Computed values

VOCl (No. 59), +0.75% biaxial strain in the (001) plane by rVV10 => lowest zone-center optical phonon frequency (negative if imaginary) -148.5 cm⁻¹